Simulation summary

Formula, Space group, Theory, Result
AlPt5P, "P4/mmm, tetragonal", r2SCAN, lowest optical phonon frequency at Γ (imaginary shown as negative) 65.80 cm-1
Rh2CuIn3, "Cmmm, orthorhombic", LDA, density of electronic states g(E) within roughly 0.2 eV on either side of the Fermi level 0.452 states/eV per atom